DFT results

| compound | case | theory | remark | infrared intensity (per cell, field normal to the surface) [km/mol] |
|---|---|---|---|---|
| α-cristobalite SiO2(101) slab bearing 4.9 single silanols (≡Si-OH) per square nanometer of surface | band of the Si-O stretch of O bonded to Hf and Si (mixed with the Hf-O stretch of O bonded to Hf and Si; one mode per cell) at the reacting site before the step O-HfCl3* + H2Se → O-HfCl2(SeH)* + HCl (earlier: HfCl4 binds at O-H and loses Cl as HCl), cell covering 1.6 square nanometres | HSE06-D3(BJ) | not checked against measurements | 350 |